Calculated properties

| Formula | System | Method | Remark | Core-level Ag 3d binding-energy shift (relative to Ag on Ga's site at charge -2) [eV] |
|---|---|---|---|---|
| α-GaN | silver in an interstitial position, charge +1, atom: Ag with 5 N at 2.06 to 2.55 Å and 5 Ga at 2.29 to 2.57 Å, part of the defect | PBEsol ΔSCF on r2SCAN geometries | such values missed their lab check, which had only other elements | 3.27 |